DFT results

[r2SCAN+rVV10//rev-vdW-DF2] reaction Ti(CH3)Cp2* → TiCp2* + CH3* on Al-terminated Al3Ti(110) (remark: the same calculation in rev-vdW-DF2 missed its lab check; only an estimate, as no saddle converged; the top lies below the separated reactants or products): activation energy from the adsorbed reactant = 0.12 eV
[scalar-relativistic MP2] isolated system of one neutral silicon atom and one neutral potassium atom, lowest-lying state found, measured from the free-atom dissociation limit (remark: not checked against measurements): interaction energy ΔE_int at 1.6 Å = 8.458 eV, interaction energy ΔE_int at 1.8 Å = 4.465 eV, interaction energy ΔE_int at 2 Å = 2.348 eV, interaction energy ΔE_int at 2.2 Å = 0.557 eV, interaction energy ΔE_int at 2.4 Å = -0.570 eV, interaction energy ΔE_int at 2.6 Å = -1.186 eV
[RPBE//rev-vdW-DF2] H-transfer step from adsorbed SiH₂F₂ to the W(110) surface, SiH₂F₂* → SiHF₂* + H* (remark: it probably has a faster way to split): activation energy from the adsorbed reactant = 0.14 eV, transition-state energy relative to the gas-phase reactant = -1.55 eV
[transition-state theory on optB88-vdW//r2SCAN+rVV10] amorphous Si₃N₄ with surface densities of 4.3 NH₂ and 4.3 NH per nm², reaction N-H* + SiH3Cl → N-SiH2Cl* + H2, in-plane cell area 1.16 nm², pressure of the gas 10 Pa (remark: r2SCAN+rVV10 missed its lab check on sticking probabilities; its edge-sharing tetrahedra may be unusually reactive; one patch of a glass that a learned potential made; other bonds change too; the slab has a lower form; with estimated vibrations): log k (base 10, k in s⁻¹) for the surface reaction from the adsorbed state at 250 °C = -1.2
[RPBE//r2SCAN+rVV10] clean silicon (001) surface with a 2×1 reconstruction, reaction GeH3C4H9(g) → GeH2C4H9* + H* (dissociative adsorption) at the two atoms of one dimer (bare Si and bare Si), periodic surface cell, 2.36 nm² (remark: not checked against measurements): ΔE_ads before reaction (negative if bound) = 0.00 eV, product energy referenced to the separated reactants = -1.62 eV
[r2SCAN] Σ67 (337)[1-10] symmetric tilt grain boundary in rock-salt HfN (remark: not checked against measurements; may depend on the cell's size): ideal fracture energy referenced to plain, relaxed crystal surfaces = 2.86 J m-2
[rev-vdW-DF2] reaction Ru(acac)2(CO)2* → Ru(acac)2(CO)* + CO* on Ru(0001) precovered with 5.0 H per nm², 1.59 nm² cell, acac: acetylacetonate (remark: this method missed its lab check on clean surfaces' barriers; the search may have missed a lower arrangement of the layer): activation energy from the adsorbed reactant = 0.08 eV, transition-state destabilization relative to the clean surface, both energies referenced to the gas (positive = less stable) = 0.17 eV
[r2SCAN + spin-orbit coupling] Sc₅Pd₄Si₆ (Immm), structure optimized with r2SCAN, axes chosen so that c > b > a: ballistic conductance per unit area across the (111) plane = 0.249 ×10¹⁵ S/m²
[HSE06 on r2SCAN+rVV10 geometries] B1-phase AlN with Ca occupying 33.3% and V occupying 16.7% of cation sites, stress-free, Al₂₄Ca₁₆V₈N₄₈ SQS supercell, one configuration (remark: not checked against measurements): valence band offset relative to the wurtzite phase (anion-aligned) = -0.49 eV, CBM relative to wurtzite CBM (aligned at the anions) = 0.08 eV
[r2SCAN on HSE06 geometries] monoclinic ZrO₂ (P2₁/c), La substituting for Zr (La_Zr), charge 0, spin 1/2, about C1 symmetry, nucleus: O with 1 O at 2.10 Å and 4 Zr at 2.21 to 2.47 Å, 2.1 Å from the atom with the most spin (remark: a lower, rearranged state exists; in a test radical the isotropic part was over 25% off the all-electron value): isotropic hyperfine interaction with the oxygen-17 nucleus = -91.8 MHz, A_dip(¹⁷O) (A∥ = A_iso + 2A_dip) = -69.8 MHz
[PBEsol at r2SCAN's lattice] InGaZnO₄ (P2/m), O interstitial (Oᵢ), Ga and Zn ordered in rows, charge 0, C1 but nearly Cs symmetry, local vibrational mode: the only one, mainly a stretch of O-O (remark: its lab check passed, but had no case like this): ω_harm = 976 cm-1
[ωB97M-V/SMD//B3LYP-D4] aqueous-phase Ge–H bond cleavage by H2O in a Ge(GeH₃)₂(OH)–H cluster representing germanium, associative mechanism in pure water, 3 extra explicit H2O, alternative to the lowest-energy path found (remark: this method missed its lab check; ωB97M-V's barriers for Ge and SiGe are far above those from measured etch rates): ΔG‡ at 25 °C (maximum rise in G from the reactants or any prior minimum) = 165.8 kJ mol⁻¹
[ωB97M-V//PBE0-D3(BJ)] gas-phase reaction Fe(CO)4(N2) → Fe(CO)4 + N2 (remark: this method missed its lab check; unsure, as CCSD(T) disagrees; a ground state's spin is unsure): bond dissociation enthalpy at 298 K = 37.9 kJ mol⁻¹, Gibbs free energy of reaction at 298 K and 1 bar = -13 kJ mol⁻¹, Gibbs free energy of reaction at 500 K and 1 bar = -48 kJ mol⁻¹, Gibbs free energy of reaction at 700 K and 1 bar = -82 kJ mol⁻¹
[rev-vdW-DF2//r2SCAN+rVV10] α-cristobalite SiO₂(101) with 4.9 single Si-OH groups per nm², reaction O-Si(nPr)(OMe)2* + H → O-Si(OMe)2* + C3H8 (ligand's removal by a hydrogen atom; following O-H* + Si(nPr)(OMe)3 → O-Si(nPr)(OMe)2* + MeOH; the grafted Si is bonded to one O of the surface), periodic surface cell, 1.63 nm² (remark: not checked against measurements): Ea (relative to the adsorbed state) = 1.03 eV, ETS − E(separated reactants) = 1.00 eV, energy barrier of the reverse surface reaction, from adsorbed products = 1.81 eV, overall kinetic barrier for reaction and desorption (largest cumulative climb between any state and a later one) = 1.03 eV
[r2SCAN] AuAl (P21/m), jump of one host Al atom into a neighboring Al vacancy, 2.99 Å jump with fractional vector 0.16, -0.5, 0.36, from the 2e Al site whose nearest neighbor is Au at 2.61 Å to an equivalent one, cell with β = 92° (remark: not checked against measurements): forward hop barrier = 0.64 eV
[r2SCAN + T-matrix and Boltzmann transport] wurtzite BeO (P6₃mc), Cl substituting for O (Cl_O), q = +1, defect density 1×10²⁰ cm⁻³, without phonon-carrier scattering, orientational average (remark: this method missed its lab check on dopants that give free carriers; the defect's scattering is probably a little low): kL (T = 300 K, boundary scattering length 20 nm) = 43.7 W/(m·K), kL (T = 300 K, boundary scattering length 100 nm) = 94.5 W/(m·K), kL (T = 300 K, boundary scattering length 1000 nm) = 154 W/(m·K)
[HSE06] Mo-doped t-ZrO₂ (P42/nmc) with 12.5% of cation sites substituted and 6.25% of cation sites vacant for charge compensation, stress-free, Zr₂₆Mo₄O₆₄ SQS supercell, one configuration (remark: not checked against measurements; the tetragonal cell is distorted, and is tetragonal only on average): shortest pseudocubic lattice parameter = 5.099 angstrom, intermediate-length cell edge in the pseudocubic setting = 5.105 angstrom, longest pseudocubic axis = 5.197 angstrom
[rev-vdW-DF2] the reaction SiCH3* + H* → CH4* + Si* on Si-terminated CoSi2(111): d(C–Si) at the transition state for the bond being cleaved = 2.17 angstrom, carbon-hydrogen distance in the activated complex (bond being formed) = 1.38 angstrom, rigid-slab imaginary frequency at the first-order saddle point, given as a positive number = 1395 cm-1, q_Bader(ads) at the TS = 0.32 e, zero-point vibrational energy correction to the forward reaction barrier = -0.07 eV
[ωB97M-V//ωB97X-D3(BJ)] gas-phase dissociative electron attachment e⁻ + c-Si5H10 → H9Si5⁻ (SMILES [SiH]1[SiH2][SiH2][SiH2][SiH2]1) + H, parent molecule: cyclopentasilane (remark: not checked against measurements): minimum energy thermochemically required for the reaction at 0 K = 1.20 eV
[scalar-relativistic LDA] isolated P⁰–P⁰ atom pair, lowest-lying state found, measured from the free-atom dissociation limit (remark: not checked against measurements): interaction energy ΔE_int at 0.9 Å = 89.31 eV, interaction energy ΔE_int at 1 Å = 59.43 eV, interaction energy ΔE_int at 1.1 Å = 37.81 eV, interaction energy ΔE_int at 1.2 Å = 22.02 eV, interaction energy ΔE_int at 1.3 Å = 11.00 eV, interaction energy ΔE_int at 1.4 Å = 3.658 eV
[B3LYP-D4/C-PCM with 12 explicit outer waters] aqueous [Zn(C3H4N2)2(H2O)4]²⁺, octahedral, singlet, ligand bound by 2 ring N, protonated at ring N ×2; ligand, in any protonation state: pyrazole: Zn–N(ligand ring) bond length (mean) = 2.127 angstrom, mean Zn–O(aqua) distance = 2.175 angstrom, number of hydrogen bonds accepted from the solute by outer-shell water molecules = 10, number of solute–outer water hydrogen bonds with the solute as acceptor = 3
[ωB97M-V/SMD//B3LYP-D4] second intermediate in the aqueous cleavage of the Si-N bond of Si(NH2)3-N(SiH3)2 (a cluster model of silicon nitride) by NH2OH (by its O), 3 further explicit waters, etchant at 1 mol/L, associative path; at this point: adduct: Wiberg bond order (WBO) of the silicon–nitrogen bond to the leaving group = 0.65, IAO net charge q(Si) of the central atom = 1.72 e, IAO partial charge of the leaving nitrogen atom = -1.34 e, bond order (Wiberg) of the new Si–O linkage = 0.69
[PBE0-D3(BJ)] gas-phase reaction GeCl3(OiPr) → GeCl3(OH) + propene (remark: not checked against measurements): ΔH_298K for the reaction = 75.1 kJ mol⁻¹, reaction entropy at 298 K and 1 bar = 186 J/(mol K)
[LDA on r2SCAN+rVV10 geometries] free-standing Hf₀.₅Zr₀.₅O₂ slab (parent phase: monoclinic P21/c, orientation: (-101), cation layers: 8), hafnium and zirconium occupying alternate planes, 1 H₂O added to each face of the 35 Å² cell (remark: not checked against measurements): E_rel w.r.t. monoclinic P21/c bulk and H₂O(g) at 0 K = 208.8 meV per cation
[r2SCAN on r2SCAN+rVV10 geometries] amorphous SiOCN with 11 at.% H (Si₄₀O₄₀N₁₈C₁₀H₁₄ model), reaction Si-C + H2 → Si-H + H-C of one molecule with one Si-C bond, at the bond with the lowest TS energy found (remark: barely checked against measurements; the glass is a bond-switching model; probably about 0.2 eV too low, to judge by coupled cluster on molecules): E_act with respect to the molecule's most favorable state next to the bond = 1.79 eV
[PBE0-D3(BJ)/SMD//B3LYP-D4] Ga–P bond oxidation in Ga(OH)₂(H₂O)-PH₂ (GaP cluster model) by aqueous H₂O₂, 3 extra explicit H2O, [etchant] = 1 M, multistep oxidation, not the lowest path found (remark: this method missed its lab check; the metal has fewer neighbors than in many solids, so may react far more easily than its film; the metal may hold too few waters; ωB97M-V's barriers on metals are below measured ones): ΔG‡ at 25 °C (maximum rise in G from the reactants or any prior minimum) = 102.5 kJ mol⁻¹
[harmonic transition-state theory on r2SCAN+rVV10//rev-vdW-DF2] reaction Ru(acac)(CO)2* → Ru(acac)(CO)* + CO* on Ru/Si-terminated CsCl-type RuSi(110), acac: acetylacetonate (remark: the same calculation in rev-vdW-DF2 missed its lab check on barriers): lg(k_fwd/s⁻¹) at 200 °C = 6.9, lg(k_fwd/s⁻¹) at 300 °C = 8.1, lg(k_fwd/s⁻¹) at 400 °C = 9.0, log10 of the reverse rate constant in s⁻¹ at 300 °C, per site at unit coverages = 6.2
[r2SCAN] non-crystalline In–Ga–Zn oxide with [In]:[Ga]:[Zn] = 5:1:6, In atom (bonded to 4 O at 2.03 to 2.10 Å), defect-free quenched configuration #2 (remark: such values missed their lab check, which had only other elements; a learned potential made the glass): ¹¹⁵In quadrupolar coupling constant C_Q = -173 MHz, η (EFG) = 0.34
[ωB97M(2)//PBE0-D3(BJ)] gas-phase reaction AsH2(CF3) → AsH + CHF3 (remark: not checked against measurements): ΔH_298K for the reaction = 116.5 kJ mol⁻¹
[ωB97X-D3(BJ)] gaseous [(AlMe2Cl)2]⁻, doublet, rearranged, anion of: chlorodimethylaluminium dimer: zero point energy (ZPE) = 3.959 eV
[transition-state theory on CCSD(T)//PBE0-D3(BJ)] gas-phase reaction AlH2(OEt) → AlH + EtOH (remark: not checked against measurements): base-10 logarithm of the high-pressure limiting rate constant (in s⁻¹) at 200 °C = -19.6, base-10 logarithm of the high-pressure limiting rate constant (in s⁻¹) at 300 °C = -13.8, base-10 logarithm of the high-pressure limiting rate constant (in s⁻¹) at 400 °C = -9.8
[r2SCAN] amorphous indium gallium oxide with an atomic In:Ga ratio of 1:1, Ga atom (bonded to 4 O; 3.97 Å from the defect) at an O vacancy holding two H (charge 0; as two H on metals; the missing O was bonded to 1 In and 2 Ga; nearest metals Ga at 1.9 Å, Ga at 2.0 Å, In at 2.2 Å, In at 3.2 Å and Ga at 3.2 Å) (remark: such values missed their lab check; a learned potential made the glass; the sign means little, as η is near 1): ⁷¹Ga C_Q = 28.4 MHz, η (EFG) = 0.90